{"compound": "Au3Hg4Mg2", "space_group": "No. 12", "method": "GGA-PBEsol", "mean interatomic distance between mercury and its 12 nearest neighbouring atoms [Å]": 3.035}